RPBE against the same mixture relaxed again run on AsCV3 in Cmcm, No. 63, compare: mixture finished: energy in RPBE above the mixture of its competing phases = -19 meV per atom